DFT results

Task: estimate the r2SCAN+rVV10 result for the reaction Hf-N + NH3 → Hf-NH2 + H-N of one molecule with one Hf-N bond in amorphous Hf2Si2O5N2 (at one 2.06 Å bond picked for a low transition state, with the attacked Hf bonded to 3 O and 2 N, and the leaving N to 4 Hf at angles of 94°, 103° and 136° to the bond, in the product) (remark: a learned potential made the glass; other bonds change too; the attacked bond doesn't fully break).
Answer: Bader charge on the attacked Hf atom 2.58 e, partial charge (Bader) on the leaving N -1.68 e, net Bader charge on the reacting molecule's N -1.46 e and q_Bader(transferred H) 0.42 e

Task: estimate the r2SCAN+rVV10 result for the reaction Hf-O + CH3OH → Hf-OCH3 + H-O of one molecule with one Hf-O bond in HfO2 glass (with the unreacted molecule adjacent to a single typical 2.2 Å bond, target Hf 8-fold coordinated by O, leaving O 3-fold by Hf at 103° and 144° to the bond) (remark: a learned potential made the glass; other bonds change too).
Answer: Bader charge on the attacked Hf atom 2.68 e, partial charge (Bader) on the leaving O -1.31 e, net Bader charge on the reacting molecule's O -1.25 e and q_Bader(transferred H) 0.65 e